{"compound": "free pair of neutral tellurium and iridium atoms", "system": "lowest state found, referenced to the free atoms", "method": "scalar-relativistic ωB97M-V", "remark": "not checked against measurements", "E_int at R = 0.9 Å [eV]": 504.4, "E_int at R = 1 Å [eV]": 319.6, "E_int at R = 1.1 Å [eV]": 205.0}
{"compound": "elementary step *CH3CH2CH2CH3 → *CH3CH2CH2CH2 + *H on tetragonal-phase MoSi2(110) with mixed Mo/Si termination", "method": "harmonic transition-state theory on RPBE//rev-vdW-DF2", "remark": "the reactant is unbound in this method, so this means little", "base-10 logarithm of the forward reaction rate constant in s⁻¹ at 200 °C": 1.9, "base-10 logarithm of the forward reaction rate constant in s⁻¹ at 300 °C": 3.7, "base-10 logarithm of the forward reaction rate constant in s⁻¹ at 400 °C": 5.0}
{"compound": "wurtzite-type ZnO", "system": "(0001) epitaxial film, biaxial strain of +3%, spatially uniform P reversal passing through hexagonal BN-like layers", "method": "PBEsol", "remark": "not checked against measurements", "energy barrier for polarization reversal [meV per formula unit]": 117.4}
{"compound": "capacitor at V = 0 (film: wurtzite Al0.67Sc0.33N (0001), both electrodes: TiN (111) with Ti termination)", "system": "8 cation planes thick, ordered alloy with zigzag chains of the rarer cation, rock-salt TiN strained to fit the film, abrupt single-domain model, with 2/3 N added for each outermost cation at its top interface, polarized away from the top interface", "method": "RPBE on r2SCAN+rVV10 geometries", "remark": "the same calculation in HSE06 missed its lab check; the electrode is strained by up to 5.6%; an electrode reconstructed", "electron barrier height for polarization directed away from the interface [eV]": 1.71, "electron barrier Φe at the interface with positive bound polarization charge [eV]": 1.52, "EF − EV at the interface that the polarisation points away from [eV]": 1.30, "hole barrier height for polarization directed toward the interface [eV]": 1.49}
{"compound": "HF-assisted hydrolysis of the Ge–Ge bond in the germanium cluster model GeH2(GeH3)-GeH3 in aqueous solution", "system": "3 additional explicit waters, etchant concentration 1 mol/L, direct mechanism with no adduct formation, alternative to the lowest-energy path located", "method": "ωB97M-V/SMD//B3LYP-D4", "remark": "this method missed its lab check; rough, as a constrained structure stands in for a saddle; ωB97M-V's barriers for Ge and SiGe are far above those from measured etch rates", "maximum Gibbs energy rise from the reactants or any minimum to a later transition state at 25 °C [kJ mol⁻¹]": 175.2}
{"compound": "ZrCl4 + SiH3N(CH3)2 → Zr(N(CH3)2)Cl3 + SiH3Cl (ligand exchange, gas phase)", "method": "CCSD(T)//ωB97X-D3(BJ)", "remark": "not checked against measurements", "ΔH_rxn at 298 K [kJ mol⁻¹]": 13.2}
{"compound": "a-In-Ga-O (cation ratio In:Ga = 3:1)", "system": "O atom (bonded to 2 In and 1 Ga; 2.78 Å from the defect) at interstitial H (charge +1; as a hydroxyl; nearest metals In at 2.4 Å, Ga at 2.6 Å, In at 2.7 Å, In at 2.9 Å and Ga at 3.2 Å)", "method": "r2SCAN", "remark": "such values missed their lab check; a learned potential made the glass", "nuclear quadrupole coupling constant C_Q of ¹⁷O [MHz]": 5.03, "asymmetry ηQ of the quadrupole coupling tensor": 0.38}
{"compound": "SiCl2I2 adsorbed on CsCl-type RuSi(110) with Ru/Si termination", "method": "RPBE//rev-vdW-DF2", "remark": "the same calculation in rev-vdW-DF2 missed its lab check; some starts fell apart, so it may be short-lived", "adsorbate binding energy (negative = attractive) [eV]": 0.20, "formation energy relative to HCl(g), SiH4(g), HI(g) and H2(g) [eV]": -2.30}